Computed values

indium zinc oxide (amorphous, 1 In per 2 Zn), Zn atom (bonded to 4 O at 1.95 to 2.14 Å), pristine structure from quench run 7; DFT-r2SCAN (remark: such values missed their lab check; a learned potential made the glass); ⁶⁷Zn NMR quadrupolar coupling parameter C_Q 23.8 MHz; electric field gradient asymmetry parameter 0.38
amorphous indium gallium zinc oxide with an atomic ratio of In:Ga:Zn = 2:1:3, Zn atom (bonded to 4 O; to 5 O without the defect; 2.47 Å from the defect) at an O vacancy holding two H (charge 0; as two H on metals; the missing O was bonded to 3 In and 1 Zn; nearest metals In at 2.0 Å, In at 2.1 Å, Zn at 2.5 Å, In at 2.6 Å and Zn at 3.2 Å); DFT-r2SCAN (remark: such values missed their lab check; a learned potential made the glass); ⁶⁷Zn NMR quadrupolar coupling parameter C_Q 21.2 MHz; electric field gradient asymmetry parameter 0.55